crystal & symmetry & system & functional & remark & result \\
\hline
monoclinic MnSb2S4 & C2/m & +1.5% biaxial strain in the (001) plane & r2SCAN+rVV10 & - & longest distance from Mn to its first shell of neighbours 2.663 Å; strain normal to the (001) plane -1.782 % \\
Cu₃Mn & Pmmm & +3% equibiaxial strain in (001) & PBEsol & - & longest distance from Mn to its first shell of neighbours 2.620 Å; strain normal to the (001) plane -1.877 % \\
MnFePtPd & Cmmm & - & PBEsol & - & longest distance from Mn to its first shell of neighbours 2.725 Å \\
Mn₂CoNi & Pmmm & +2% equibiaxial strain in (001) & PBEsol & doubtful & longest distance from Mn to its first shell of neighbours 2.513 Å \\
NbMnB₄ & Pmmm & -1.5% [010] uniaxial strain & PBEsol & - & longest distance from Mn to its first shell of neighbours 2.337 Å; mean transverse strain 0.303 % \\
MnFe₂Ni₉ & Cmmm & -0.8% equibiaxial strain in (001) & PBEsol & - & longest distance from Mn to its first shell of neighbours 2.487 Å; strain normal to the (001) plane 0.917 % \\
beta-manganese pyrovanadate & - & -1.5% [100] uniaxial strain & r2SCAN & - & longest distance from Mn to its first shell of neighbours 2.171 Å; mean transverse strain 0.499 % \\
MnFe₄Co₃ & Pm & -0.5% [001] uniaxial strain & PBEsol & - & longest distance from Mn to its first shell of neighbours 2.446 Å; mean transverse strain 0.113 % \\
MnFe₂ & C2/m & -2.4% [001] uniaxial strain & PBEsol & - & longest distance from Mn to its first shell of neighbours 2.468 Å; mean transverse strain 0.490 % \\
MnFeCoNi₅ & Pmm2 & +0.5% equibiaxial strain in (001) & PBEsol & - & longest distance from Mn to its first shell of neighbours 2.499 Å; strain normal to the (001) plane -0.597 % \\
MnCoPdNi & Pmm2 & +2% biaxial strain in the (010) plane & PBEsol & - & longest distance from Mn to its first shell of neighbours 2.871 Å; strain normal to the (010) plane -2.456 % \\
manganese & Fmmm & pressure: 5 GPa & PBE & - & longest distance from Mn to its first shell of neighbours 2.826 Å; change in volume -2.523 % \\
Mn₃Ni₃Sn₂ & Pm & +1.2% [100] uniaxial strain & PBE & - & longest distance from Mn to its first shell of neighbours 3.019 Å; mean transverse strain -0.365 % \\
TaMnGe₄ & C2/m & +2.4% [010] uniaxial strain & PBEsol & - & longest distance from Mn to its first shell of neighbours 2.826 Å; mean transverse strain -0.668 % \\
MnFe3Pt2Pd2 & Pmmm & - & PBEsol & - & longest distance from Mn to its first shell of neighbours 2.687 Å \\
MnI2 & C2/m & -0.8% uniaxial strain along [010] & rev-vdW-DF2 & - & longest distance from Mn to its first shell of neighbours 2.901 Å; mean transverse strain 0.193 % \\
MnPd₂ & Pnma & +2% equibiaxial strain in (001) & PBEsol & - & longest distance from Mn to its first shell of neighbours 2.913 Å; strain normal to the (001) plane -1.401 % \\
V₃Mn & Cmmm & +2.4% [001] uniaxial strain & PBE & - & longest distance from Mn to its first shell of neighbours 2.909 Å; mean transverse strain -0.824 % \\
Mn₂NiZnAl₄ & Pmmm & - & PBE & - & longest distance from Mn to its first shell of neighbours 2.808 Å \\
MnFe₂Co₈Ni & Cmm2 & -2.4% equibiaxial strain in (001) & PBE & - & longest distance from Mn to its first shell of neighbours 2.578 Å; strain normal to the (001) plane 2.835 % \\
MnCr2S4 & C2/m & +2.4% uniaxial strain along [010] & PBEsol & - & longest distance from Mn to its first shell of neighbours 2.477 Å; mean transverse strain -0.507 % \\
MnNiCl₂I₂ & Cm & +0.8% [001] uniaxial strain & rev-vdW-DF2 & - & longest distance from Mn to its first shell of neighbours 2.529 Å; mean transverse strain -0.223 % \\
MnFePtNi & Cmmm & pressure: 3 GPa & LDA & - & longest distance from Mn to its first shell of neighbours 2.102 Å; change in volume -1.184 % \\
MnFeNi2 & Imm2 & +1% biaxial strain in the (100) plane & PBEsol & - & longest distance from Mn to its first shell of neighbours 2.524 Å; strain normal to the (100) plane -0.957 % \\
MnCoF₄ & Cmm2 & +1.6% [010] uniaxial strain & PBE & - & longest distance from Mn to its first shell of neighbours 2.150 Å; mean transverse strain -0.295 % \\
MnNbSi₂ & P2₁ & +0.8% [010] uniaxial strain & PBEsol & - & longest distance from Mn to its first shell of neighbours 2.289 Å; mean transverse strain -0.229 % \\
NbMnIrNi & Pmm2 & - & PBEsol & - & longest distance from Mn to its first shell of neighbours 2.745 Å \\
MnZnS₂ & Cm & -1.5% equibiaxial strain in (010) & PBEsol & - & longest distance from Mn to its first shell of neighbours 2.353 Å; strain normal to the (010) plane 1.454 % \\
MnCoPtPd & Pmm2 & -1% [100] uniaxial strain & PBE & - & longest distance from Mn to its first shell of neighbours 2.785 Å; mean transverse strain 0.266 % \\
MgMnOS & Cm & +2.4% uniaxial strain along [100] & PBE & - & longest distance from Mn to its first shell of neighbours 2.419 Å; mean transverse strain -0.549 % \\
MoMn₅Ir₂ & Amm2 & -0.8% equibiaxial strain in (010) & PBEsol & - & longest distance from Mn to its first shell of neighbours 2.785 Å; strain normal to the (010) plane 0.608 % \\
MnCoPd₂ & Pmmm & - & PBE & - & longest distance from Mn to its first shell of neighbours 2.771 Å \\